{"compound": "Cd₇ZnSe₅Te₃", "space_group": "Pm", "method": "r2SCAN", "unit-cell edge length a [Å]": 7.636, "b lattice parameter [Å]": 4.402, "cell length c [Å]": 14.43}